DFT results

When the (001) facet of rock-salt ZnO (slab thickness = 12.8 Å) is calculated with PBE, the calculated smallest direct gap is 2.251 eV. When bulk ZnO (P63mc) is measured, the band gap is 3.2 eV (bulk).

When a slab model of the (110) surface of LaAu (about 10 Å thick, with yttrium in place of the outermost lanthanum) is calculated with PBE, the work function is 2.77 eV.

When LaHg$_2$ (space group P6/mmm, no. 191) is calculated with PBEsol, the lattice constant a is 5.009 Å and the lattice constant c is 3.481 Å. In experiments on it, a = 4.948, c = 3.633 Å (AlB2 type, structure type tentative, X-ray diffraction).

When $\mathrm{Mn_{Ti}}$ in TiAl$_3$ (space group C2/m, no. 12) (site fraction 1/6) is calculated with PBEsol, the density of states within about 0.4 eV of the Fermi level is 0.611 states/eV per atom, the spin polarisation near the Fermi level is -0.53 %, the net spin moment of the cell is 1.85 μB and the largest spin moment on one atom is 2.284 μB.

We ran PBEsol on TiVSi$_4$ (space group Amm2, no. 38) and found that its volume is 13.3 Å³ per atom.

We ran r2SCAN+D3(BJ) on vanadium at the Mo position (next to 5 S and 1 Se) in WMo$_3$S$_5$Se$_3$ (space group Pm, no. 6) (site fraction 1/6) and found that its calculated widest gap near the Fermi level is 0.670 eV and its calculated gap between filled and empty levels is 0.000 eV.

We ran r2SCAN+rVV10 on the (100) surface of Ni2GeSi (space group P21) (9.3 Å film) (remark: doubtful: it includes the strain energy of another functional's geometry) and found that its surface energy is 0.97 J/m².

We ran MACE-MPA-0 (machine-learned potential) on NiPtGeSi (space group Pmn2$_1$, no. 31) and found that its energy of formation is -0.48 eV per atom.

We ran PET-OMAD-S (machine-learned potential) on K2Ba3SrCa2 (space group R3m) and found that its energy of formation is 0.10 eV per atom.

We ran BLYP on TaS (space group P$\bar{6}$m2, no. 187) (remark: doubtful: it includes the strain energy of another functional's geometry) and found that its energy of formation is -0.55 eV per atom.

When Mg3ZnO4 (space group C2/m) is calculated with rigid-ion Morse (force field), the volume is 9.4 Å³ per atom.

When the (11$\bar{2}$0) facet of Ba$_2$ScTaS$_6$ (space group R$\bar{3}$, no. 148) (slab thickness = 7.1 Å) is calculated with PBE, the mean distance to the nearest neighbour is 2.497 Å, the distance between the film's outermost nuclei is 6.272 Å and the shortest distance between two atoms is 2.280 Å.